First-principles data

We ran HISS on H interstitial defect in the vicinity of the monoclinic ZrO2(001)/a-SiO2 interface (0.4 Å from interface 1 in a-SiO2, bonded to 1 O for q = +1 and to 2 Zr for q = -1) (remark: one site in one model; the H stays a proton, with its electrons on the stack's own atoms; its depth differs with its charge; the same calculation in HSE06 missed its lab check) and found that its effective Hubbard correlation energy U of the defect at charge 0 is -1.64 eV.
When interstitial C near the interface of nitrided SiO2 on the polar faces of 4H-SiC (0.6 Å into the amorphous SiO2 from interface 2, the C face, (000-1), of 4H-SiC against nitrided SiO2, bonded to 1 C + 1 O at charge +2, bonded to 1 C + 1 O + 1 Si at charge -2) is calculated with TASK (remark: one site in one model; includes a wider rearrangement of the stack; the same calculation in HSE06 missed its lab check), the effective Hubbard correlation energy U of the defect at charge +1 is -0.37 eV.